Computed values

ThFe4Al8 [I4/mmm, no. 139] | r2SCAN | E_AFM − EFM at the same geometry -20.9 meV per magnetic atom | shift in FM stabilisation energy relative to antiparallel order for each 1% of volume expansion -1.38 meV per magnetic atom | relative volume difference between parallel and antiparallel spin alignments (parallel minus antiparallel) -0.38 % | ratio of local moment magnitudes in the ferromagnetic state to those in the antiferromagnetic state 0.98